Computed values

In on Ge's site in diamond-cubic Ge (Fd-3m) was studied in DD-RSH-CAM, where its distance from the In atom to its nearest neighbour, Ge (charge 0) equals 2.54 Å and its displacement of the In atom from the lattice site (charge 0) equals 0.01 Å.

Within r2SCAN+rVV10, a 6-atom Ir cluster on TiN(111), with a full layer of O in the places of the next N, and H on one O in three (most stable three-dimensional or standing geometry) (remark: an idealized termination) is found to have a shortest Ir-Ir distance within the cluster of 2.30 Å, a shortest distance to a surface O atom of 2.03 Å, a net Bader charge on the cluster of 0.42 e, a net Hirshfeld spin moment on the cluster of 0.9 μB and an adhesion energy against the free cluster frozen in this shape (positive if bound) of 4.32 eV.

gaseous HfCl3(OEt)⁺ (doublet, cation of: trichloro(ethoxo)hafnium) was studied in ωB97X-D3(BJ), where its Hf-Cl distance (center to ligand) equals 2.283 Å, its Hf-O distance equals 2.114 Å, its smallest Cl-Hf-Cl angle equals 113 degrees, its largest Cl-Hf-Cl angle equals 114 degrees, its smallest Cl-Hf-O angle equals 103 degrees and its largest Cl-Hf-O angle equals 109 degrees.

ZrO2 in the tetragonal P42/nmc phase (on a (111) polar-phase template at 0% epitaxial strain, each phase in its own minimum-energy orientation) was studied in HSE06 on r2SCAN+rVV10 geometries (remark: the same calculation in r2SCAN+rVV10 missed its lab check), where its energy relative to the polar Pca21 film equals 32.5 meV per formula unit.